Calculated properties

With DFT-r2SCAN, we obtain for a neutral Ba vacancy (V_Ba) (8-fold site) in Ba2SiSe4 [Ama2] (28-site supercell) (remark: doubtful: the moment doesn't fit the electron count, so bands are partly filled on this k-mesh) a calculated largest gap near E_F of 2.562 eV and a calculated energy gap between occupied and unoccupied states of 0.000 eV. Calculations on the neutral Cu interstitial (Cu_i) in Zn5CdS5Se [R3] (24-site supercell) with r2SCAN+rVV10 yield a calculated largest gap near E_F of 1.606 eV and a calculated energy gap between occupied and unoccupied states of 0.000 eV. With DFT-HSE06, we obtain for a neutral Hf antisite on the Ge site (Hf_Ge) (site 1 of 2) in SnHfGe2O8 [Imm2] (36-site supercell) a calculated largest gap near E_F of 3.973 eV and a calculated energy gap between occupied and unoccupied states of 3.973 eV. Calculations on an As-on-Se substitution (As_Se) (site 1 of 2) in CdBeSe2 [Pmc21] (site fraction 1/16) with mBEEF yield a calculated largest gap near E_F of 2.219 eV and a calculated energy gap between occupied and unoccupied states of 0.000 eV. With optB88-vdW, we obtain for a neutral Si antisite on the Mg site (Si_Mg) in Mg2GeSiO6 [P21/c] (40-site supercell) a calculated largest gap near E_F of 2.969 eV and a calculated energy gap between occupied and unoccupied states of 1.037 eV. With DFT-HSE06, we obtain for HgCd5SbSe5 [R3] (dopants on mutually distant sites) a calculated largest gap near E_F of 0.709 eV and a calculated energy gap between occupied and unoccupied states of 0.000 eV. With DFT (LDA), we obtain for a neutral Te antisite on the Zn site (Te_Zn) in Zn2GeTe4 [I-42m] (35-site supercell) a calculated largest gap near E_F of 0.294 eV and a calculated energy gap between occupied and unoccupied states of 0.000 eV. With DFT-HSE06, we obtain for the neutral Cu interstitial (Cu_i) in TaRhO4 [P2/c] (48-site supercell) (remark: doubtful: the run may have ended in a false, metastable or unconverged electronic or spin state) a calculated largest gap near E_F of 2.051 eV and a calculated energy gap between occupied and unoccupied states of 0.000 eV.